hcp Tm was studied in AM05, where its a-axis lattice constant equals 3.508 Å and its lattice constant c equals 5.448 Å. Experimentally, Tm (P63/mmc) has a = 3.538, c = 5.555 Å (hcp).